laurionite-type Pb(OH)I by HSE → computed smallest direct band-gap energy E$_{g}$,dir 3.81 eV
LiI$_{3}$ in P4$_{2}$/m, tetragonal by HSE → computed smallest direct band-gap energy E$_{g}$,dir 2.30 eV
Hf$_{2}$N$_{2}$S in P$\bar{3}$m1, trigonal by HSE → computed smallest direct band-gap energy E$_{g}$,dir 3.01 eV
Sc2O3 in P-3m1 by HSE → computed smallest direct band-gap energy E$_{g}$,dir 5.66 eV, mass per unit volume 4.18 g/cm³; vs experiment: Sc2O3 (Ia-3): band gap 6.0 eV (approximate); Sc2O3 (cubic, Ia-3): density 3.864 g/cm³ (298 K)
LiBF4 in I-42m by r²SCAN → computed smallest direct band-gap energy E$_{g}$,dir 10.03 eV
RhAgRb$_{2}$I$_{6}$ in P$\bar{3}$m1, no spin by r2SCAN+rVV10 → computed smallest direct band-gap energy E$_{g}$,dir 0.98 eV
BaTiB$_{2}$O$_{6}$ in Cm, monoclinic by r²SCAN → computed smallest direct band-gap energy E$_{g}$,dir 4.24 eV
La$_{2}$Si$_{2}$O$_{7}$ in C2/m, monoclinic by r²SCAN → computed smallest direct band-gap energy E$_{g}$,dir 5.15 eV
KBrO$_{3}$ in R3m, rhombohedral by HSE → computed smallest direct band-gap energy E$_{g}$,dir 5.60 eV, mass per unit volume 3.10 g/cm³, energy relative to competing phases 210 meV atom⁻¹; vs experiment: density 3.27 g/cm³
CsAc$_{2}$CuTeS$_{3}$ in Cmcm, orthorhombic by HSE → computed smallest direct band-gap energy E$_{g}$,dir 2.57 eV
KPt7(CN)15 in C2 by HSE → computed smallest direct band-gap energy E$_{g}$,dir 4.19 eV
AlPS$_{4}$ in I222, orthorhombic by HSE → computed smallest direct band-gap energy E$_{g}$,dir 3.77 eV
LiCrS$_{2}$ in I4$_{1}$/amd, tetragonal by HSE → computed smallest direct band-gap energy E$_{g}$,dir 1.64 eV
KCuThSe$_{3}$ in Cmcm, orthorhombic by HSE → computed smallest direct band-gap energy E$_{g}$,dir 2.58 eV
trigonal SbI$_{3}$ by HSE → computed smallest direct band-gap energy E$_{g}$,dir 2.63 eV; vs experiment: band gap 2.3 eV
RbAgF$_{6}$ in R$\bar{3}$, rhombohedral by HSE → computed smallest direct band-gap energy E$_{g}$,dir 3.68 eV
Rb4Zr3Se14 in C2/c by HSE → computed smallest direct band-gap energy E$_{g}$,dir 2.28 eV
InSiS in R$\bar{3}$m, rhombohedral by HSE → computed smallest direct band-gap energy E$_{g}$,dir 1.93 eV, mass per unit volume 3.72 g/cm³, energy relative to competing phases 27 meV atom⁻¹
InGeTe3 in R-3 by HSE → computed smallest direct band-gap energy E$_{g}$,dir 1.30 eV, mass per unit volume 5.53 g/cm³
Li4Zn7Sn3P10 in C2 by r2SCAN+rVV10 → computed smallest direct band-gap energy E$_{g}$,dir 1.29 eV
Mg$_{2}$SiO$_{4}$ in P$\bar{3}$m1, trigonal by r²SCAN → computed smallest direct band-gap energy E$_{g}$,dir 5.62 eV; vs experiment: Mg2SiO4 (forsterite, Pnma): band gap 8.7 eV (300 K, normal-incidence specular reflectance)
Ag2ZnGeS4 in I-42m by HSE → computed smallest direct band-gap energy E$_{g}$,dir 1.72 eV; vs experiment: band gap 2.5 eV (tetragonal)
ZnCN$_{2}$ in I$\bar{4}$2d, tetragonal by HSE → computed smallest direct band-gap energy E$_{g}$,dir 5.24 eV, mass per unit volume 3.26 g/cm³, energy relative to competing phases -85 meV atom⁻¹
BaPbW$_{2}$O$_{8}$ in I$\bar{4}$, tetragonal by HSE → computed smallest direct band-gap energy E$_{g}$,dir 5.26 eV
Ba3GeTeS4 in R3m by r²SCAN → computed smallest direct band-gap energy E$_{g}$,dir 2.61 eV; vs experiment: Ba3GeTeS4 (orthorhombic, Pnma): band gap 2.5 eV
CeY$_{2}$O$_{4}$Cl$_{2}$ in I4/mmm, tetragonal by HSE → computed smallest direct band-gap energy E$_{g}$,dir 3.99 eV
HBO$_{2}$ in Pmn2$_{1}$, orthorhombic by HSE → computed smallest direct band-gap energy E$_{g}$,dir 8.15 eV
CsCdP in Cmcm by HSE → computed smallest direct band-gap energy E$_{g}$,dir 1.69 eV, mass per unit volume 3.95 g/cm³, energy relative to competing phases 107 meV atom⁻¹
Tl6WO12 in R-3 by HSE → computed smallest direct band-gap energy E$_{g}$,dir 1.37 eV
CsLuS$_{2}$ in R$\bar{3}$m, rhombohedral by HSE → computed smallest direct band-gap energy E$_{g}$,dir 3.75 eV
RbAgTe in P4/nmm, tetragonal by HSE → computed smallest direct band-gap energy E$_{g}$,dir 1.67 eV
BiBTeO$_{5}$ in P1, triclinic by HSE → computed smallest direct band-gap energy E$_{g}$,dir 3.71 eV